DFT results

transition-state theory on ωB97M-V//r²SCAN+rVV10 run on otherwise chlorine-terminated Si(001) 2x1 surface, reaction Cl* + H* → HCl(g) (recombinative desorption) at the two atoms of one dimer (Ge-Cl and Ge-H), 2.36 nm² simulation cell (remark: r2SCAN+rVV10 missed its lab check on barriers; the products lie above the transition state) finished: log10 of k in 1/s for the activated step at a temperature of 400 °C = -0.9, log10 of k in 1/s for the activated step at a temperature of 600 °C = 2.3, log10 of k in 1/s for the activated step at a temperature of 800 °C = 4.3, log10 of k in 1/s for the activated step at a temperature of 1000 °C = 5.7
transition-state theory on RPBE//r²SCAN+rVV10 run on α-cristobalite SiO2(101) with 4.9 single Si-OH groups per nm², etch step (*O)3Si(OH) + HF(g) + HF(g) → (*O)3SiF + HF(g) + H2O(g) (HF replacing OH, with a second HF as the proton's relay), in-plane supercell area: 1.63 nm2 (remark: r2SCAN+rVV10 missed its lab check on barriers; the products lie above the transition state) finished: log10 k_ads→TS (s⁻¹) at 25 °C, adsorbed state as reactant = -6.3, log10 k_ads→TS (s⁻¹) at 250 °C, adsorbed state as reactant = 1.3, log10 k_ads→TS (s⁻¹) at 600 °C, adsorbed state as reactant = 5.3